Sr$_{2}$PtAuGa$_{12}$ in I4/mmm, at the lattice parameters of Sr$_{2}$PtAuAl$_{12}$ by DFT-PBEsol -> incompressibility 60 GPa
Ga$_{3}$Al$_{2}$P$_{4}$As in R3m, (0001) plane strained biaxially by +1.5% by DFT-r2SCAN -> atomic volume 21.3 A^3/atom
Mg$_{4}$Te$_{2}$I$_{3}$Br in Cm by PBEsol+D3 (remark: doubtful) -> electron band mass 0.31 mₑ
Ti$_{2}$Ta$_{2}$Cr$_{2}$C$_{3}$ in C2/m by MACE-MPA-0 (machine-learned potential) -> incompressibility 189 GPa
ZrAl$_{2}$ in P6$_{2}$22 by PET-OMat-S (machine-learned potential) -> lowest zone-center optical phonon frequency (negative if imaginary) -72.86 cm⁻¹
HfTiRhAg3 in P4mm by DFT-r2SCAN -> density of states within about 0.2 eV of the Fermi energy 0.448 states/eV per atom, electron spin polarization in an energy window around E$_{F}$ 12.68 %, max. atomic spin moment m$_{s}$ 0.572 Bohr magnetons
Pb$_{2}$Bi$_{2}$S$_{3}$Po$_{2}$ in P-3m1 by DFT (LDA) -> E$_{f}$ -0.40 eV atom⁻¹
Tl$_{2}$PBi in I-42d by DFT-PBEsol -> density of states within about 0.2 eV of the Fermi energy 0.126 states/eV per atom